Formula  Symmetry  System  Functional  Remark  Result  lab value
YCoGa5  P4/mmm  at 3 GPa  PET-MAD-S 1.6 (machine-learned potential)  -  V/N 16.4 A^3/atom  -
CrN  #139  -  revPBE  -  largest local magnetic moment (spin contribution) 2.619 μ_B  CrN (phase not stated): ordered moment = 2.36 μB (for Cr, 4.2 K, low-temperature distorted phase, neutron diffraction)
CoRhRuTa  #47  +3% uniaxial deformation along [010], cell otherwise fixed  PBEsol  -  DOS near EF (about ±0.2 eV) 0.946 states/eV per atom; ⟨vF⟩ 3.664 10⁵ m/s; strain energy per atom 14.46 meV/atom; uniaxial stress (+ tensile, − compressive) 11.38 GPa  -
GdKO2  #166  -  PBEsol  without LO-TO splitting  maximum zone-center phonon frequency (no LO-TO splitting) 462 cm-1  -
Ir2PdRuGe4  #6  -  PBEsol  -  E_form -0.37 eV per atom  -
Zn2CuO3  #156  -  PBE  -  magnetic moment 0.02 μB per atom  -
Ga4TeSeS2  #156  +1.6% (0001) biaxial strain, out-of-plane dimension fixed  PBE+D3(BJ)  without LO-TO splitting  maximum zone-center phonon frequency (no LO-TO splitting) 316 cm-1  -
GaBP2  #115  -  r²SCAN+D3(BJ)  -  E_form -0.26 eV per atom  -